Simulation summary

BrHIY (P63mc), two-dimensional crystal, 1L
functional: r2SCAN+rVV10
remark: doubtful
VBM depth below vacuum: 6.4 eV